First-principles data

VWCN [P3m1, No. 156]
functional: PET-OMat-S (machine-learned potential)
elastic constant C44: 196.7 GPa
Poisson's ratio (Hill average): 0.223
longitudinal speed of sound in a polycrystal: 7.624 km/s
transverse speed of sound in a polycrystal: 4.554 km/s
elastic Debye temperature: 702.2 K

Ca2RuNiGe2 [P-4m2]
functional: r²SCAN+rVV10
volume: 19.3 Å³ per atom